Simulation summary

1. V_O near the a-Al₂O₃/a-InGa₃Zn₂O₈ interface, a-InGa₃Zn₂O₈ side, 2.4 Å from interface 1, local coordination 2 Ga + 2 Zn: TASK (remark: one site in one model; includes a wider rearrangement of the stack; not converged with the cell's size; a lower structure may be missing; the same calculation in HSE06 missed its lab check) Et − Ev (+2/0), a-InGa₃Zn₂O₈ 1.69 eV
2. an O vacancy with added 2 H near the interface of amorphous HfO2 on amorphous InGa3Zn2O8, 1.0 Å into the amorphous HfO2 from interface 1: TASK (remark: one site in one model; one charge is only metastable; the passivant doesn't stay bonded at the defect; the same calculation in HSE06 missed its lab check) Et − Ev (+3/+2), a-InGa₃Zn₂O₈ -0.38 eV